Calculated properties

Free holes in HgC₁₂N₆H₈Br₂ (P1̄) was studied in r2SCAN+SOC (remark: The undoped crystal's own electrons and holes change the coefficient by 10 μV/K or more up to 10¹⁸ per cm³ at 900 K, and the second set's often at heavier doping and lower temperature too. Those values hang on the gap, and on giving electrons and holes the same relaxation time. r2SCAN usually makes a gap too narrow. HSE06 gives these bands a gap of 2.51 eV), where its Seebeck coefficient at 600 K and a carrier concentration of 1e+18 cm⁻³ equals 713 uV/K, its Seebeck coefficient at 600 K and a carrier concentration of 1e+19 cm⁻³ equals 514 uV/K, its Seebeck coefficient at 600 K and a carrier concentration of 1e+20 cm⁻³ equals 316 uV/K and its Seebeck coefficient at 600 K and a carrier concentration of 1e+21 cm⁻³ equals 118 uV/K.

Sr2Zn2O2TeS (P3m1) was studied in r²SCAN, where its vibrational frequency with the highest IR intensity equals 533 cm-1, its band strength A of the most intense IR absorption equals 958 km/mol, its IR intensity summed over all modes equals 3479 km/mol and its wavenumber of the highest-lying longitudinal polar phonon equals 601 cm-1.

cupric molybdate (CuMoO₄) (Cmcm) was studied in r2SCAN and HSE06, where its wavenumber of the highest-lying longitudinal polar phonon equals 999 cm-1.

Within HSE06+SOC, copper thiogallate (CuGaS₂) (Pmn2₁) is found to have a S_undoped(600 K) of -308 uV/K and a S_undoped(900 K) of -199 uV/K.

Within HSE06+SOC, free holes in Al7 N8 Sc1 (Cm) is found to have a Seebeck coefficient at 900 K and a carrier concentration of 1e+18 cm⁻³ of 811 uV/K, a Seebeck coefficient at 900 K and a carrier concentration of 1e+19 cm⁻³ of 613 uV/K, a Seebeck coefficient at 900 K and a carrier concentration of 1e+20 cm⁻³ of 415 uV/K and a Seebeck coefficient at 900 K and a carrier concentration of 1e+21 cm⁻³ of 222 uV/K.

perovskite lanthanum rhodium oxide was studied in r2SCAN+SOC (remark: The undoped crystal's own electrons and holes change the coefficient by 10 μV/K or more up to 10¹⁸ per cm³ at 600 K and up to 10¹⁹ at 900 K, and the second set's often at heavier doping and lower temperature too. Those values, of which some even have their sign reversed, hang on the gap, and on giving electrons and holes the same relaxation time. r2SCAN usually makes a gap too narrow. HSE06 gives these bands a gap of 2.12 eV), where its intrinsic σ/τ along the a axis at 600 K equals 0.0037 ×10¹⁸ per Ω m s, its intrinsic σ/τ along the a axis at 900 K equals 0.11 ×10¹⁸ per Ω m s, its intrinsic b-axis conductivity per unit relaxation time (σ_b/τ) at T = 600 K equals 0.0037 ×10¹⁸ per Ω m s, its intrinsic b-axis conductivity per unit relaxation time (σ_b/τ) at T = 900 K equals 0.10 ×10¹⁸ per Ω m s, its relaxation-time-normalized electrical conductivity of the undoped crystal parallel to the c axis at 600 K equals 0.0040 ×10¹⁸ per Ω m s and its relaxation-time-normalized electrical conductivity of the undoped crystal parallel to the c axis at 900 K equals 0.11 ×10¹⁸ per Ω m s.

Within r²SCAN, AlB2-type zirconium boride (600 K) (remark: metallic, and in good metals electrons carry most of the heat; by r2SCAN, their part is 140 W/(m K) at 300 K; the lattice part leaves out scattering by electrons, so may be too high) is found to have a lattice thermal conductivity (k_L) of 38 W/(m K), a κ_lat without phonon-isotope scattering of 47 W/(m K), a lattice thermal conductivity κ_L for 100 nm grains of 22 W/(m K), a lattice thermal diffusivity α_L of 11 mm²/s, a constant-volume heat capacity of 3.55 MJ/(m³ K) and a heat-capacity-weighted anharmonic linewidth (% of frequency) of 0.84.

S1 Se1 Zn2 (R3m) was studied in r²SCAN, where its average second-order on-site IFC of Zn atoms equals 105 N/m, its average second-order on-site IFC of Se atoms equals 154 N/m and its average second-order on-site IFC of S atoms equals 142 N/m.

Cu1 Ga1 Se1 Te1 (I2₁2₁2₁) (600 K) was studied in r2SCAN+rVV10, where its κ_lat (a axis) equals 3.4 W/(m K), its κ_L along b equals 3.4 W/(m K) and its c-axis phonon thermal conductivity k_ph equals 3.6 W/(m K).

Free holes in Ba(ClO₃)₂·H₂O (C2/c) was studied in r2SCAN+SOC (remark: The holes are so heavy that they may hop rather than move in bands, which the calculation assumes), where its Seebeck coefficient at 600 K and a carrier concentration of 1e+18 cm⁻³ equals 809 uV/K, its Seebeck coefficient at 600 K and a carrier concentration of 1e+19 cm⁻³ equals 611 uV/K, its Seebeck coefficient at 600 K and a carrier concentration of 1e+20 cm⁻³ equals 412 uV/K and its Seebeck coefficient at 600 K and a carrier concentration of 1e+21 cm⁻³ equals 212 uV/K.

Within r2SCAN+U, iron(III) arsenate (FeAsO₄) (P1̄) (600 K) is found to have an ω at 50% κ_ph accumulation (100 nm grains) of 69 cm-1 and an ω at 90% κ_ph accumulation (100 nm grains) of 214 cm-1.

Within r2SCAN+rVV10, Cd1 Na4 P2 (R3̄m) (300 K) is found to have an ω at 50% κ_ph accumulation (100 nm grains) of 60 cm-1 and an ω at 90% κ_ph accumulation (100 nm grains) of 166 cm-1.

Li2CoSiO4 (Pna21) was studied in r2SCAN+U and HSE06, where its maximum e_33 over all directions equals 0.90 C m⁻², its longitudinal piezoelectric d constant maximised over direction equals 8.2 pC/N, its highest shear-mode piezoelectric charge coefficient equals 10.6 pC/N, its hydrostatic d coefficient magnitude equals 0.9 pC/N, its effective g_33 along the optimum direction equals 118 mV m/N and its max. thickness-mode k² equals 7.7 %.

Within r²SCAN, Cu1 In2 P1 S2 (I4̄m2) (600 K) is found to have an ω at 50% κ_ph accumulation (100 nm grains) of 46 cm-1 and an ω at 90% κ_ph accumulation (100 nm grains) of 93 cm-1.

Within r2SCAN+SOC, holes in ZnInPS (R3m) is found to have a Seebeck coefficient at 900 K and a carrier concentration of 1e+18 cm⁻³ of 660 uV/K, a Seebeck coefficient at 900 K and a carrier concentration of 1e+19 cm⁻³ of 464 uV/K, a Seebeck coefficient at 900 K and a carrier concentration of 1e+20 cm⁻³ of 271 uV/K and a Seebeck coefficient at 900 K and a carrier concentration of 1e+21 cm⁻³ of 103 uV/K.

Cs2 Na1 O4 V1 (P2₁/m) was studied in r²SCAN, where its average second-order on-site IFC of Cs atoms equals 39 N/m, its average second-order on-site IFC of Na atoms equals 57 N/m, its average second-order on-site IFC of V atoms equals 809 N/m and its average second-order on-site IFC of O atoms equals 209 N/m.